Within r²SCAN, Re diffusion along the Σ3(112)[1-10] symmetric tilt GB in bcc Mo (remark: this method missed its lab check) is found to have a relative energy of substitutional Re, referenced to the most stable Re state there of 0.00 eV and an energy of the Re–vacancy pair on the Mo lattice sites above the Re ground-state configuration there of 2.60 eV.